DFT results

Compound & System & Functional & H-H bond distance at the defect site [Å] \\
\hline
rhombohedral LaAlO$_3$ & H–H complex (H$_{i}$–H$_{i}$), defect charge 0, local symmetry Ci & RPBE at r2SCAN's lattice & 0.763 \\